DFT results

copper (Fm-3m), pair of substitutional Mo and F atoms on the Cu sublattice, 108-site supercell, 4.58 Å apart, on lattice sites 4.37 Å apart, sharing no host neighbours
functional: RPBE on rescaled r2SCAN geometries
remark: the same calculation in r2SCAN missed its lab check on indium's pairs in Cu and Ag
Eb (positive if bound): 0.070 eV